Computed values

Calculations on TiTaNb2Mo (P21/m) with r²SCAN yield a n(Mo 4d) per atom summed over filled states of 5.4 and a molybdenum 4d band centre (filled states only, Fermi level at zero) of -1.93 eV.
With r²SCAN, we obtain for Zr2Ni2In (P4/mbm) a n(In 5p) per atom summed over filled states of 2.5 and an indium 5p band centre (filled states only, Fermi level at zero) of -2.80 eV.
With r2SCAN+U, we obtain for K2Fe(SO4)F3 (No. 60) a n(K 3p) per atom summed over filled states of 6.0, an occupied K 3p band centre relative to the VBM of -10.69 eV, a n(Fe 3d) per atom summed over filled states of 5.5, an occupied Fe 3d band centre relative to the VBM of -5.70 eV, a n(S 3p) per atom summed over filled states of 1.2 and an occupied S 3p band centre relative to the VBM of -5.84 eV.
Calculations on La4PNTe2 (No. 10) with r2SCAN+rVV10 yield a n(La 5d) per atom summed over filled states of 1.9, a lanthanum 5d band centre (filled states only, Fermi level at zero) of -2.65 eV, a n(La 4f) per atom summed over filled states of 0.2, a lanthanum 4f band centre (filled states only, Fermi level at zero) of -2.20 eV, a n(P 3p) per atom summed over filled states of 3.7 and a phosphorus 3p band centre (filled states only, Fermi level at zero) of -2.55 eV.
Calculations on B2 LuIr (Pm-3m) with r²SCAN yield a n(Lu 5d) per atom summed over filled states of 2.2, a lutetium 5d band centre (filled states only, Fermi level at zero) of -3.21 eV, a n(Lu 4f) per atom summed over filled states of 14, a lutetium 4f band centre (filled states only, Fermi level at zero) of -4.37 eV, a n(Ir 5d) per atom summed over filled states of 8.0 and an iridium 5d band centre (filled states only, Fermi level at zero) of -2.88 eV.
Calculations on NbMnPd2 (No. 123) with r²SCAN yield a n(Nb 4d) per atom summed over filled states of 4.2, a niobium 4d band centre (filled states only, Fermi level at zero) of -2.77 eV, a n(Mn 3d) per atom summed over filled states of 5.6, a manganese 3d band centre (filled states only, Fermi level at zero) of -2.79 eV, a n(Pd 4d) per atom summed over filled states of 9.2 and a palladium 4d band centre (filled states only, Fermi level at zero) of -3.85 eV.
Calculations on Pd5AgGe (No. 123) with r²SCAN yield a n(Ge 4p) per atom summed over filled states of 2.6 and a germanium 4p band centre (filled states only, Fermi level at zero) of -4.29 eV.
Calculations on Rb2LiBS3 (No. 5) with r2SCAN+rVV10 yield a n(Rb 4p) per atom summed over filled states of 6.0, an occupied Rb 4p band centre relative to the VBM of -10.35 eV, a n(B 2p) per atom summed over filled states of 2.3, a n(S 3p) per atom summed over filled states of 4.9 and an occupied S 3p band centre relative to the VBM of -1.75 eV.
Calculations on Y2Pd6Si (No. 166) with r²SCAN yield a n(Y 4d) per atom summed over filled states of 1.8, an yttrium 4d band centre (filled states only, Fermi level at zero) of -3.17 eV, a n(Pd 4d) per atom summed over filled states of 9.3, a palladium 4d band centre (filled states only, Fermi level at zero) of -3.54 eV, a n(Si 3p) per atom summed over filled states of 2.8 and a silicon 3p band centre (filled states only, Fermi level at zero) of -4.37 eV.
Calculations on Sr2Ir4ZnGe3 (No. 115) with r²SCAN yield a n(Ge 4p) per atom summed over filled states of 3.0 and a germanium 4p band centre (filled states only, Fermi level at zero) of -3.99 eV.
Calculations on Mn3Ga2Al (Cmmm) with r²SCAN yield a n(Mn 3d) per atom summed over filled states of 5.8, a manganese 3d band centre (filled states only, Fermi level at zero) of -2.48 eV, a n(Ga 4s) per atom summed over filled states of 1.1, a gallium 4s band centre (filled states only, Fermi level at zero) of -7.25 eV, a n(Ga 4p) per atom summed over filled states of 2.6 and a gallium 4p band centre (filled states only, Fermi level at zero) of -3.76 eV.
Calculations on C18H10N2S2 (No. 31) with r2SCAN+rVV10 yield a n(S 3p) per atom summed over filled states of 3.9 and an occupied S 3p band centre relative to the VBM of -3.48 eV.